HSE06 predicts that monoclinic WNbCa₂O₆ (P2₁/c) has a magnitude of the largest W magnetic moment within atomic spheres of 1.30 Bohr magnetons. r2SCAN+U predicts that monoclinic NiAcF₆ (C2/m) has a net magnetic moment μ of 0.12 μB/atom.